We ran HSE06 on MgCd4BeS3Te3 (Cm) (remark: doubtful: it includes the strain energy of another functional's geometry) and found that its E_mix (ref. Cd₅BeS₃Te₃ and Mg₅BeS₃Te₃, both Cm) is 1.746 meV per atom.